Q: What does r2SCAN meta-GGA give for the (001) surface of Sr2Au3InGe4 [P-4m2] (outermost layer a half-occupied layer of AuIn, subsurface Ge)?
A: The surface energy is 1.07 J/m².

Task: estimate the r2SCAN meta-GGA result for the (110) surface of PdSn3 [Cmce] (outermost layer 2 Sn, subsurface Pd).
Answer: surface energy 0.57 J/m²

Q: What does r2SCAN meta-GGA give for the (010) surface of Sr7Os4O19 [C2/m] (outermost layer a half-occupied layer of O, subsurface Sr7Os4O7, 12 O and Sr7Os4O7)?
A: The surface energy is 0.90 J/m².

Task: estimate the r²SCAN+rVV10 result for the (101) surface of BaInP [Pnma] (outermost layer BaP, subsurface Ba).
Answer: surface energy 0.81 J/m²

Q: What does r2SCAN meta-GGA give for the (01-12) surface of BiAlF6 [R-3] (ending in F over 2 F)?
A: The surface energy is 0.43 J/m².

Task: estimate the r2SCAN meta-GGA result for the (110) surface of PtAlSi [F-43m] (outermost layer a half-occupied layer of PtAlSi, subsurface PtAlSi).
Answer: surface energy 1.52 J/m²

Q: What does r²SCAN+rVV10 give for the (0001) surface of CaAl2Si2-type BaCd2As2 [P-3m1] (outermost layer Cd, subsurface As)?
A: The surface energy is 0.67 J/m².

Task: estimate the r2SCAN meta-GGA result for the (101) surface of FePd3 [I4/mmm] (outermost layer a half-occupied layer of Fe, subsurface Pd).
Answer: surface energy 1.95 J/m²

Task: estimate the r²SCAN+rVV10 result for the (010) surface of Ag2CrTe4 [Imma] (ending in half a plane of Ag over Te).
Answer: surface energy 0.28 J/m²

Task: estimate the r²SCAN+rVV10 result for the (201) surface of Ba3LaTe4 [Cmmm] (outermost layer Te, subsurface Ba3LaTe2).
Answer: surface energy 0.43 J/m²

Task: estimate the r2SCAN meta-GGA result for the (10-1) surface of AgPtF6 [P-1] (ending in half a plane of F over F).
Answer: surface energy 0.25 J/m²

Q: What does r2SCAN meta-GGA give for the (001) surface of Ba2Ca3Mg2 [Cmmm] (ending in half a plane of CaMg2 over Ba2Ca2)?
A: The surface energy is 0.50 J/m².

Q: What does r2SCAN meta-GGA give for the (110) surface of La9Ru4In5 [I4/mmm] (outermost layer In, subsurface 2 Ru)?
A: The surface energy is 0.95 J/m².

Task: estimate the r2SCAN meta-GGA result for the (001) surface of δ-dinickel silicide (outermost layer Ni, subsurface Si).
Answer: surface energy 2.23 J/m²

Q: What does r²SCAN+rVV10 give for the (0001) surface of BiSiTe3 [P-31m] (outermost layer 3 Te, subsurface Si)?
A: The surface energy is 0.13 J/m².

Q: What does r2SCAN meta-GGA give for the (001) surface of UFeGa5 [P4/mmm] (outermost layer a half-occupied layer of Fe, subsurface 2 Ga)?
A: The surface energy is 1.58 J/m².

Q: What does r2SCAN meta-GGA give for the (100) surface of ErPtSb [F-43m] (outermost layer a half-occupied layer of Pt, subsurface ErSb)?
A: The surface energy is 1.26 J/m².

Q: What does r²SCAN+rVV10 give for the (110) surface of PbSn3Te4 [Cmmm] (outermost layer a half-occupied layer of PbSn, subsurface 2 Te)?
A: The surface energy is 0.43 J/m².

Task: estimate the r2SCAN meta-GGA result for the (111) surface of TmRh3C [Pm-3m] (outermost layer a half-occupied layer of C, subsurface TmRh3).
Answer: surface energy 1.96 J/m²

Q: What does r2SCAN meta-GGA give for the (001) surface of Ca4GeN4 [P-1] (ending in Ca over CaN)?
A: The surface energy is 1.38 J/m².

Q: What does r2SCAN meta-GGA give for the (103) surface of Zr2Zn [I4/mmm] (ending in Zr2Zn over Zr2Zn)?
A: The surface energy is 1.67 J/m².

Task: estimate the r2SCAN meta-GGA result for the (131) surface of scandium sesquiselenide [C2/m] (outermost layer Sc2Se3, subsurface Sc2Se3).
Answer: surface energy 0.48 J/m²

Q: What does r2SCAN meta-GGA give for the (201) surface of Pd5Al3 [Pbam] (outermost layer PdAl, subsurface Pd)?
A: The surface energy is 1.51 J/m².

Q: What does r2SCAN meta-GGA give for the (100) surface of Ti6CO3N2 [C2/m] (outermost layer Ti, subsurface TiON)?
A: The surface energy is 1.50 J/m².

Task: estimate the r2SCAN meta-GGA result for the (10-10) surface of BaTaS3 [P63/mmc] (ending in BaS over 2 S).
Answer: surface energy 0.29 J/m²

Q: What does r2SCAN meta-GGA give for the (11-20) surface of In6Bi [R-3] (ending in half a plane of Bi over In)?
A: The surface energy is 0.31 J/m².

Q: What does r2SCAN meta-GGA give for the (10-2) surface of monoclinic tungstic oxide [P2_1/c] (outermost layer W, subsurface O)?
A: The surface energy is 0.83 J/m².

Task: estimate the r2SCAN meta-GGA result for the (10-14) surface of Ti2In2N [R-3m] (ending in TiIn over N).
Answer: surface energy 1.02 J/m²

Q: What does r2SCAN meta-GGA give for the (10-11) surface of AlB2-type scandium diboride (outermost layer B, subsurface Sc)?
A: The surface energy is 2.45 J/m².

Task: estimate the r²SCAN+rVV10 result for the (31-2) surface of In4Se3S2 [C2/m] (outermost layer S, subsurface In4Se3).
Answer: surface energy 0.48 J/m²

Q: What does r2SCAN meta-GGA give for the (103) surface of PbFCl-type lanthanum oxide chloride (outermost layer Cl, subsurface LaO)?
A: The surface energy is 0.60 J/m².

Q: What does r2SCAN meta-GGA give for the (101) surface of dihafnium silicide [I4/mcm] (outermost layer Hf, subsurface Si)?
A: The surface energy is 2.32 J/m².